DFT results

According to Stillinger-Weber (force field), Cd2SeS (P-4m2) (+2% uniaxial strain along [100]) has a lowest zone-center optical phonon frequency (negative if imaginary) of 116.2 cm-1.
According to vdW-DF-C09, MgSiN2 (P3m1) has a lowest zone-center optical phonon frequency (negative if imaginary) of 202.1 cm-1.
At the GFN1-xTB (tight binding) level, spinel TiS2 shows a lowest zone-center optical phonon frequency (negative if imaginary) of 23.28 cm-1.
According to WC, tetragonal PbCa2BaSe (P4/mmm) has a lowest zone-center optical phonon frequency (negative if imaginary) of -69.85 cm-1.
At the DFT (PBEsol) level, AlB2-type MgB2 (P6/mmm) shows a lowest zone-center optical phonon frequency (negative if imaginary) of 341.9 cm-1.
At the DFT (PBEsol) level, Al3NPAs (P3m1) (+1% biaxial strain in the (0001) plane) shows a lowest zone-center optical phonon frequency (negative if imaginary) of 75.68 cm-1.
At the SevenNet-l3i5 (machine-learned potential) level, rhombohedral Hf2Pb3C3Sn2 (R3m) shows a lowest zone-center optical phonon frequency (negative if imaginary) of -46.01 cm-1.
According to DFT (PBEsol), monoclinic BiIn2SbS4 (C2/m) has a lowest zone-center optical phonon frequency (negative if imaginary) of 56.50 cm-1.
According to DFT-LDA, rhombohedral Zr3Te2S (R32) has a lowest zone-center optical phonon frequency (negative if imaginary) of 118.5 cm-1.
According to SevenNet-0 (machine-learned potential), rutile SnO2 (P4_2/mnm) has a lowest zone-center optical phonon frequency (negative if imaginary) of 109.9 cm-1.
According to CHGNet 0.3.0 (machine-learned potential), Ni3Si (Pm-3m) has a lowest zone-center optical phonon frequency (negative if imaginary) of 111.7 cm-1.
Experimentally, unstrained SiC (2H, P63mc) has an electronic permittivity of 6.84 (along c) and a refractive index of 2.6686 (at 500 nm). At the DFT (PBEsol) level, wurtzite SiC ([0001], [1-100] shear strain component = +1.12%) shows a lowest zone-center optical phonon frequency (negative if imaginary) of 253.4 cm-1, an average electronic part of the relative permittivity of 7.130 and a n_avg (long-wavelength limit, mean over directions) of 2.670.
At the DFT (PBEsol) level, CuPt-ordered InGaP2 (R3m) (+1.5% uniaxial strain along [0001], other dimensions held) shows a lowest zone-center optical phonon frequency (negative if imaginary) of 65.33 cm-1.
According to PET-OMat-S (machine-learned potential), CsCl-type LiHg (Pm-3m) (+1.5% uniaxial strain along [110], other dimensions held) has a lowest zone-center optical phonon frequency (negative if imaginary) of 228.8 cm-1.
According to SevenNet-0 (machine-learned potential), trigonal Sn2Ge3Si7 (P3m1) has a lowest zone-center optical phonon frequency (negative if imaginary) of 32.35 cm-1.
According to DFT (PBEsol), trigonal ScAl2N3 (P3m1) ([1-100] axis strained uniaxially by +3%) has a lowest zone-center optical phonon frequency (negative if imaginary) of 84.49 cm-1, an average electronic part of the relative permittivity of 5.557 and a n_avg (long-wavelength limit, mean over directions) of 2.357.